Task: estimate the DFT-r2SCAN result for Sc2Ni12P7 in P-6 (remark: metallic, and in good metals electrons carry most of the heat).
Answer: Pugh's ratio B/G 2.62, longitudinal wave velocity 6.56 km/s, transverse elastic wave velocity vt 3.30 km/s, average acoustic velocity 3.70 km/s, Debye temperature 485 K and minimal lattice thermal conductivity (k_min) 1.4 W m⁻¹ K⁻¹

Q: What does DFT-r2SCAN give for K2LiAlH6 in R-3m?
A: The Pugh's ratio B/G is 1.17, the longitudinal wave velocity is 6.14 km/s, the transverse elastic wave velocity vt is 3.88 km/s, the average acoustic velocity is 4.27 km/s, the Debye temperature is 553 K and the minimal lattice thermal conductivity (k_min) is 1.5 W m⁻¹ K⁻¹.